compound; space group; case; theory; remark; relative energy vs. the Cm ordering with 54% heteroatomic pairs [meV atom⁻¹]
Al₂As₃GaInSb; P1, triclinic; P1 order with 54% unlike pairs; HSE06; doubtful: it includes the strain energy of another functional's geometry; -4.526